Computed values

Cs3NbTe4 (P-421c, no. 114) / HSE06 / calculated band gap 2.08 eV
KCo2Sb2 (I4/mmm, no. 139) / r2SCAN / mass density 5.96 g/cc / atomisation energy per atom 3.10 eV atom⁻¹
Cs2ThTeO6 (P-3m1) / r2SCAN / atomic volume 23.9 Å³/atom
CsCr2Br7 (Fdd2, no. 43) / PBE / magnetic moment per atom 0.60 μB per atom
Os4Pt5Pb (Cmmm, no. 65) / PBE / mass density 20.24 g/cc / atomisation energy per atom 6.38 eV atom⁻¹ / Fermi-level density of states 0.67 per eV per atom
Cs2CrS2 (Ibam, no. 72) / PBE / largest atomic magnetic moment 2.91 Bohr magnetons / saturation magnetic polarisation J_s 0.00 T / energy of the lowest non-ferromagnetic order relative to the ferromagnetic state -123 meV per magnetic atom
Nb3B2H3 (Pmmn) / r2SCAN / mass density 7.00 g/cc / energy relative to competing phases 31 meV per atom / atomisation energy per atom 5.33 eV atom⁻¹ / Fermi-level density of states 0.35 per eV per atom
V3Re3Si2B (P-62m, no. 189) / r2SCAN / B_0 278 GPa
ordered Ga0.25Al0.75N (Pmn21, no. 31) / HSE06 / magnetic moment per atom 0.00 μB per atom
gamma-lithium iron dioxide / PBE / mass density 4.26 g/cc / energy relative to competing phases 2 meV per atom / atomisation energy per atom 4.76 eV atom⁻¹; vs lab value: LiFeO2 (cubic, Fm-3m): density 4.368 g/cm³ (single crystal)
NaSbSe2 (Cc, no. 9) / r2SCAN with spin-orbit coupling / r2SCAN+SOC band gap 0.85 eV; vs lab value: NaSbSe2 (Fm-3m): band gap 1.3 eV (298 K, approximate)
TlPbCuO2 (P-1) / r2SCAN+rVV10 / calculated band gap 0.38 eV
La2RuVO6 (P21/c, no. 14) / r2SCAN+U / atomic volume 12.3 Å³/atom
cadmium phosphinate (C2/c, no. 15) / r2SCAN+rVV10 / formation energy from the elements -1.20 eV atom⁻¹
thorium(IV) selenide (Fm-3m, no. 225) / r2SCAN+rVV10 / magnetic moment per atom 0.00 μB per atom
Ti3Pd3Si2As (P-62m, no. 189) / r2SCAN / shear modulus of elasticity 82 GPa / Young's modulus E 211 GPa